Simulation summary

r2SCAN ΔSCF run on diamond cubic Si, zinc–aluminum complex (ZnSi–AlSi), charge -1, atom: Al with 3 Si at 2.41 Å and 1 Zn at 2.75 Å, part of the defect (remark: such values missed their lab check, which had only other elements; one k-point can split like atoms by about 0.3 eV) finished: initial-state contribution to the Al 2p core-level shift relative to substitutional Al on the Si site in charge state -1 = 1.04 eV